{"compound": "CsRbIn2Br3F3", "space_group": "R3m, #160", "method": "PBEsol0", "remark": "doubtful: it includes the strain energy of another functional's geometry", "energy of mixing from Cs2In2Br3F3 and Rb2In2Br3F3 in the R3m structure [meV/atom]": 3.649}